DFT results

Within r²SCAN+rVV10, AtBa2N (space group #166) is found to have an avg. Bader vol. (Ba) of 28.5 Å³, an avg. Bader vol. (N) of 22.8 Å³ and an avg. Bader vol. (At) of 49.5 Å³.
Within DFT (r2SCAN), LaCoIr (space group C2/m) is found to have an avg. Bader vol. (La) of 19.1 Å³, an avg. Bader vol. (Co) of 14.0 Å³ and an avg. Bader vol. (Ir) of 21.3 Å³.
Within DFT (r2SCAN), AcAg2F6 (space group #12) is found to have an avg. Bader vol. (Ag) of 16.3 Å³, an avg. Bader vol. (Ac) of 21.0 Å³ and an avg. Bader vol. (F) of 14.0 Å³.
Within DFT (r2SCAN), Ca2LaRh (space group Pnma) is found to have an avg. Bader vol. (Ca) of 18.9 Å³, an avg. Bader vol. (La) of 41.7 Å³ and an avg. Bader vol. (Rh) of 46.2 Å³.